formula  symmetry  system  functional  result  experiment
KMgSb  #129  -  DFT-HSE06  computed band gap 1.88 eV  -
Li3Se4  #187  -  r2SCAN+rVV10  formation energy -0.81 eV/atom  -
CdBeAuInTe4  #82  -  a learned potential, harmonic, on a structure that the potential relaxed and DFT didn't  frequency of the softest zone-centre optic mode with a machine-learning interatomic potential (negative when imaginary) 34 cm⁻¹; maximum phonon frequency at Γ from a machine-learned interatomic potential (no NAC) 458 cm⁻¹; minimum phonon frequency over cell-doubling q-points with a machine-learned interatomic potential (negative values denote imaginary frequencies) 25 cm⁻¹; maximum phonon frequency (machine-learning potential) 469 cm⁻¹; mean phonon frequency ⟨ω⟩ (MLIP) 147 cm⁻¹; ω_upper/ω_lower of the lowest phonon gap (MLIP, 1 if none) 1.08  -
MoRuB  #51  -  DFT-r2SCAN  magnetization M 0.00 μ_B/atom  -
Be9Sb2SiTe8  P-4m2  -  r2SCAN+rVV10  computed band gap 1.36 eV  -
ordered In0.8Ga0.2N(312) surface  #82  -  DFT-r2SCAN  γ_surf 1.59 J/m2  -
cadmium(II) chloride (CdCl2)  #164  temperature: 300  r2SCAN+rVV10  c-axis lattice thermal conductivity at room temperature from the Boltzmann transport equation with r2SCAN 0.87 W m⁻¹ K⁻¹  -
CaCu4Si3  P4/mmm  (103) surface  DFT-r2SCAN  γ_surf 1.20 J/m2  -
YCuAsO  P4/nmm  -  r2SCAN, for the best-conducting or the mean polarisation  lowest plasmon energy for the electric field along the most conductive direction or averaged over directions 1.78 eV  -
ThRhSb  F-43m  -  DFT-r2SCAN  average volume per atom 25.1 Å³ per atom  -
Sc2BeSi3(11-21) surface  #191  -  r2SCAN+rVV10  γ_surf 1.43 J/m2  -
Ta2Os3IrZn2  Pn-3m  -  DFT-r2SCAN  ρ_calc 17.62 g/cc; formation energy ΔEcp relative to the most competing phases 26 meV atom⁻¹; cohesive energy per atom 6.58 eV/atom; total density of states (TDOS) at EF 0.50 per eV per atom  -
ferroelectric LiTaO3  R3c  -  DFT-r2SCAN  modulus of rigidity 93 GPa; Young's modulus of elasticity 226 GPa  shear modulus = 92.02 GPa (trigonal, 298 K, Hill average of single-crystal elastic constants), Young's modulus = 200 GPa (approximate value)
Cd2ZnI6  Cm  -  DFT-r2SCAN  magnetization M 0.00 μ_B/atom  -
BiZn(OH)Te2·5H2O  #8  -  DFT-HSE06  computed smallest direct gap 1.96 eV  -
Mg4HgCd3Zn4As8  #15  -  DFT-r2SCAN  modulus of rigidity 25 GPa; Young's modulus of elasticity 64 GPa  -
LiNi2Al  #225  -  r2SCAN+rVV10  magnetization M 0.08 μ_B/atom  -
Li6Sn4S5  C2/m  -  r2SCAN+rVV10  modulus of rigidity 20 GPa; Young's modulus of elasticity 51 GPa  -
Ta2WSb  #131  -  r2SCAN+rVV10  ρ_calc 15.84 g/cc; formation energy ΔEcp relative to the most competing phases 176 meV atom⁻¹; cohesive energy per atom 6.97 eV/atom; total density of states (TDOS) at EF 0.45 per eV per atom  -
ordered In0.25Ga0.75N  #186  -  DFT-HSE06  average volume per atom 12.3 Å³ per atom  -
hafnium molybdate (HfMo2O8)  #198  -  r2SCAN+rVV10  bulk modulus B0 92 GPa  -
Mg2Fe3GeSi2N8  P1  -  DFT-r2SCAN  modulus of rigidity 86 GPa; Young's modulus of elasticity 223 GPa  -
LiZrSe2  #227  -  DFT-r2SCAN  polarization contrast in reflectance at 555 nm 0 points  -
KLi4Mg2Bi2Sb  #160  -  HSE06+D3  computed smallest direct gap 1.75 eV; ρ_calc 4.81 g/cc; formation energy ΔEcp relative to the most competing phases 40 meV atom⁻¹  -
CsLaIn4I8  #1  -  r2SCAN+rVV10  magnetization M 0.00 μ_B/atom  -
YNi2ScO7  #74  -  r2SCAN+U  bulk modulus B0 219 GPa  -
K4Sr28Sn11Bi28  #195  temperature: 100  Boltzmann equation in r2SCAN+rVV10  BTE-calculated mean phonon thermal conductivity κph at 100 K using the r²SCAN functional 0.61 W m⁻¹ K⁻¹; lowest directional κL at 100 K (r2SCAN, phonon BTE) 0.61 W m⁻¹ K⁻¹; highest-to-lowest directional ratio of lattice thermal conductivity κl at 100 K obtained by solving the BTE with r2SCAN force constants 1.00; average frequency-normalised phonon linewidth at 100 K (Boltzmann transport, r2SCAN) 1.33 %; off-diagonal share of the lattice thermal conductivity at 100 K from r2SCAN Boltzmann transport 19.15 %  -
potassium dithioferrate (KFeS2)  #12  -  DFT-r2SCAN  site magnetic moment (max.) 3.24 μB; Js 0.00 T; magnetic energy difference ΔE = E_other − EFM (lowest-energy other order) -560 meV per magnetic atom  KFeS2 (phase not stated): ordered moment = 2.37 μB (single crystal, for Fe, 77 K, neutron diffraction)
CsAg3Hg2SnAs4Se12  #5  -  r2SCAN+rVV10  formation energy -0.31 eV/atom  -
ZnGaAl2  #166  -  r2SCAN+rVV10  modulus of rigidity 23 GPa; Young's modulus of elasticity 64 GPa  -
Tl3InSb2Te2Se4  #164  -  r2SCAN, harmonic  minimum optical phonon frequency at q = 0 (r2SCAN, imaginary given as negative) 22 cm⁻¹; frequency of the top phonon branch at Γ at the r2SCAN level, ignoring LO-TO splitting 180 cm⁻¹; ω_min at cell-doubling q-points (r2SCAN, negative if imaginary) 12 cm⁻¹; largest imaginary phonon frequency (r2SCAN, given as negative, 0 if none) 0 cm⁻¹; upper limit of the r2SCAN phonon spectrum 181 cm⁻¹; mean phonon wavenumber at the r²SCAN level 82 cm⁻¹  -
AgHgCdInS4  #82  -  DFT-HSE06  frequency of the highest optical mode at Γ calculated with the HSE06 hybrid functional, neglecting LO–TO splitting 313 cm⁻¹; band strength A of the most intense infrared absorption with the HSE06 hybrid functional 1011 km/mol per formula unit; strongest IR line intensity normalized to the sum of all IR intensities, calculated with HSE06 42 %; frequency ω of the mode with the highest IR intensity at the HSE06 level 209 cm⁻¹  -